Compound & Space group & Case & Functional & Lowest optical phonon at the zone centre (negative if imaginary) [cm⁻¹] \\
\hline
Zn$_{2}$Au$_{2}$La & I4/mmm & +0.5% uniaxial deformation along [001] & DFT (PBEsol) & 57.63 \\
Zr2Fe2Al & Immm & +3% uniaxial strain along [100] & EAM (force field) & 65.43 \\
Heusler Co$_{2}$FeGe & Fm-3m & -1.2% uniaxial deformation along [110] & HSE06 hybrid DFT & 204.1 \\
GaAlAsBi & R3m & - & PET-OMat-S (machine-learned potential) & 28.88 \\